DFT results

Compound & Symmetry & System & Functional & Remark & Result \\
\hline
NbNiGe(100) surface & Pnma & 9.4-Å-thick slab & r²SCAN & - & DOS within ~0.2 eV of EF 0.881 states/eV per atom \\
Hf2WTiO8 & Cmm2 & (100) surface, 10.0 Å film & r²SCAN & - & DOS within ~0.2 eV of EF 0.170 states/eV per atom \\
SrCa4Mg & - & (110) film, about 8 Å thick (on the ordered crystal's own axes), with La for the outermost Ca & GGA-PBEsol & - & DOS within ~0.2 eV of EF 1.535 states/eV per atom \\
AgCu9(100) surface & Cmmm & 7.3-Å-thick slab & MS-B86bl & doubtful: the k-mesh, or the interpolation on it, may be too coarse & DOS within ~0.2 eV of EF 0.308 states/eV per atom \\
Rh3Al4(0001) surface & R-3m & 6.7-Å-thick slab & GGA-PBEsol & - & DOS within ~0.2 eV of EF 0.506 states/eV per atom \\
TaFeTe2 & P3m1 & 2D form, thickness of 3 layers & r²SCAN+D3(BJ) & - & DOS within ~0.2 eV of EF 0.213 states/eV per atom; spin polarization near the Fermi level -84.55 %; maximum site-projected spin moment 1.470 μ_B \\
RuCuAl4(101) surface & P4/mmm & 10.0-Å-thick slab & GGA-PBEsol & doubtful: the k-mesh, or the interpolation on it, may be too coarse & DOS within ~0.2 eV of EF 0.493 states/eV per atom \\
TaPd6Cu5 & - & (010) film, about 12 Å thick ({110} on the underlying tetragonal axes) & GGA-PBEsol & - & DOS within ~0.2 eV of EF 0.328 states/eV per atom \\
Ta5W(101) surface & P4/mmm & 12.4-Å-thick slab & r²SCAN+SOC & - & DOS within ~0.2 eV of EF 1.064 states/eV per atom \\
ZrCo2Ni4 & - & (101) film, about 11 Å thick (on the ordered crystal's own axes), with Pt for the outermost Ni & r²SCAN & - & DOS within ~0.2 eV of EF 0.871 states/eV per atom; spin polarization near the Fermi level -58.77 %; maximum site-projected spin moment 2.001 μ_B \\
Fe5Pt & R-3m & - & HSE & not the ground state & DOS within ~0.2 eV of EF 0.500 states/eV per atom; spin polarization near the Fermi level -60.29 %; maximum site-projected spin moment 3.453 μ_B \\
Rh4Cu(10-11) surface & R-3m & 6.9-Å-thick slab & GGA-PBEsol & - & DOS within ~0.2 eV of EF 1.587 states/eV per atom \\
Ti4SiC2Sb & P-6m2 & - & r²SCAN & - & DOS within ~0.2 eV of EF 0.493 states/eV per atom \\
CaCu9Cd2 & - & (100) surface slab, ~8 Å thick, outermost Cd replaced by Hg & SG4 & - & DOS within ~0.2 eV of EF 0.375 states/eV per atom \\
CrNi5(110) surface & P4/mmm & 6.9-Å-thick slab & optB86b-vdW & doubtful & DOS within ~0.2 eV of EF 1.653 states/eV per atom; spin polarization near the Fermi level -51.43 %; maximum site-projected spin moment 1.749 μ_B \\
Ta5W4Mo & P4/mmm & (101) surface, 12.6 Å film & GGA-PBEsol & - & DOS within ~0.2 eV of EF 0.721 states/eV per atom \\
Ti2PtNiAl2(11-20) surface & P-6m2 & 6.5-Å-thick slab & r²SCAN+rVV10 & - & DOS within ~0.2 eV of EF 1.094 states/eV per atom \\
RuCoNi & I4mm & - & GGA-PBEsol & - & DOS within ~0.2 eV of EF 1.396 states/eV per atom; Fermi-surface average of vF 3.045 10⁵ m/s; spin polarization near the Fermi level -6.81 %; G_VRH 142.7 GPa; Young's modulus (Voigt–Reuss–Hill average) 362.4 GPa; elastic constant C11 481.9 GPa \\
Hf3Ti3Ge2Si(10-10) surface & P-62m & 18.1-Å-thick slab & vdW-DF3-opt2 & - & DOS within ~0.2 eV of EF 0.767 states/eV per atom \\
Y5Ru4Ni(101) surface & P4/mmm & 9.9-Å-thick slab & GGA-PBEsol & - & DOS within ~0.2 eV of EF 0.809 states/eV per atom \\
Sr2CoCuP2 & P-6m2 & - & MS1 & - & DOS within ~0.2 eV of EF 0.570 states/eV per atom; spin polarization near the Fermi level -67.09 % \\
W5Mo4(100) surface & C2/m & 18.9-Å-thick slab & HISS & - & DOS within ~0.2 eV of EF 0.596 states/eV per atom \\
YTiGe(100) surface & I4/mmm & 6.0-Å-thick slab & r²SCAN & - & DOS within ~0.2 eV of EF 0.576 states/eV per atom; spin polarization near the Fermi level 0.75 %; maximum site-projected spin moment 1.593 μ_B \\
Ti2Nb3N5(010) surface & C2/m & 8.6-Å-thick slab & HSE & - & DOS within ~0.2 eV of EF 0.280 states/eV per atom \\
Y2Rh2In & Immm & (010) surface, 5.8 Å film & r²SCAN & - & DOS within ~0.2 eV of EF 0.688 states/eV per atom \\
MnAlB & C2/m & (010) surface, 7.3 Å film & r²SCAN & - & DOS within ~0.2 eV of EF 0.370 states/eV per atom; spin polarization near the Fermi level -49.98 %; maximum site-projected spin moment 2.845 μ_B \\
PdIn2(010) surface & Fddd & 12.3-Å-thick slab & vdW-DF3-opt2 & - & DOS within ~0.2 eV of EF 0.455 states/eV per atom \\
Nb4Au & C2/m & - & HSEsol & - & DOS within ~0.2 eV of EF 0.722 states/eV per atom \\
Ti5Ru6Al(001) surface & Immm & 19.3-Å-thick slab & r²SCAN+SOC & - & DOS within ~0.2 eV of EF 0.371 states/eV per atom \\
sodium nickelate(010) surface & Pmmn & 11.3-Å-thick slab & r²SCAN+rVV10 & - & DOS within ~0.2 eV of EF 0.244 states/eV per atom \\
Sc3Rh4Cu & R-3m & - & SOGGA & - & DOS within ~0.2 eV of EF 0.425 states/eV per atom \\
Ti3W4(0001) surface & R-3m & 12.7-Å-thick slab & r²SCAN & - & DOS within ~0.2 eV of EF 0.798 states/eV per atom \\